* C2H5 adsorbed on Ir(111) precovered with 7.8 Cl per nm², 1.03 nm² cell: rev-vdW-DF2 (remark: the layer rearranges into a higher form than its reference, and a lower one may exist; the search may have missed a lower arrangement of the layer) nearest surface Ir distance from adsorbate C 2.17 Å, d_max(C-H) within the adsorbate 1.11 Å, d_C–C of the adsorbed species 1.51 Å